DFT results

* hexagonal magnesium telluride (P63mc): GGA-PBEsol volume 33 Å³/atom